First-principles data

Y-Rh-Au compound Y5Rh2Au2 (space group No. 64); r2SCAN meta-GGA; colour CIELAB (L*) 78; colour CIELAB (a*) 2; colour CIELAB (b*) 3; colour CIELAB (C*) 4
LiNiU2S5 (lithium nickel uranium sulfide) (space group No. 36); r2SCAN meta-GGA; band centre from the Fermi level (filled shells, S 3p) -3.52 eV
Sr4Al3Ge (space group Pmm2); r2SCAN meta-GGA; magnetisation 0.023 T; spin polarisation at Fermi level -7 %
NbCr2B4 (niobium chromium boride) (space group No. 71); r2SCAN meta-GGA; mean Bader charge (Nb) 1.47 e; mean Bader charge (Cr) 0.90 e; mean Bader charge (B) -0.82 e
Ba-Ag-In compound BaAg4In6 (space group No. 187); r2SCAN meta-GGA; absorption of a small sphere in water (400 to 700 nm) 12 μm²/μm³; absorption of a small sphere in water (700 to 1350 nm) 2.9 μm²/μm³
CuZn11Mo12O48 (copper zinc molybdenum oxide) (space group No. 1); r²SCAN+U; magnetisation 0.011 T
Y-Mg-Au compound YMgAu (space group No. 189); r2SCAN meta-GGA; width of hyperbolic range 0.00 eV; mean interband ε2 from 800 to 2500 nm 36
K2RaSnTe4 (potassium radium tin telluride) (space group No. 121); r²SCAN+rVV10; elastic constant (C11) 37.8 GPa; elastic constant (C12) 9.4 GPa; elastic constant (C13) 11.4 GPa; elastic constant (C33) 45.1 GPa; elastic constant (C44) 3.8 GPa; elastic constant (C66) 2.2 GPa
Sr-Mg-Pt-Zn compound SrMgPt2Zn2 (space group No. 164); r2SCAN meta-GGA; nearest neighbours (Pt–Zn) 2.53 Å; nearest neighbours (Mg–Zn) 2.84 Å; nearest neighbours (Sr–Pt) 3.36 Å
Ge1 Nb1 S3 (space group No. 62); r²SCAN+rVV10; states at the Fermi level 0.40 per eV per atom
Ac2 As2 N2 U1 (space group No. 12); r²SCAN + spin-orbit coupling; valence spin splitting 0.00 meV; valence spin splitting coefficient α 0.00 eV Å; conduction spin splitting 0.00 meV; conduction spin splitting coefficient α 0.00 eV Å
V-Cr-Ni compound V2CrNi6 (space group No. 12); r2SCAN meta-GGA; mean Bader charge (V) 1.06 e; mean Bader charge (Cr) 0.57 e; mean Bader charge (Ni) -0.45 e
Hf2InN (space group R3m); r2SCAN meta-GGA; states at the Fermi level per eV per atom of its element (Hf 5d) 0.53; states at the Fermi level per eV per atom of its element (In 5s) 0.016; states at the Fermi level per eV per atom of its element (In 5p) 0.15; states at the Fermi level per eV per atom of its element (N 2p) 0.050
BaF3 (space group Pmmn); HSE06 hybrid DFT; computed least direct gap 3.86 eV
K2ThCl6 (potassium thorium chloride) (space group No. 14); r²SCAN+rVV10; quadrupole coupling size (Th) 398 MHz; highest NQR line (Th) 108 MHz
K8 Sb2 Se1 (space group No. 71); r²SCAN+rVV10; computed least direct gap with spin-orbit coupling 0.88 eV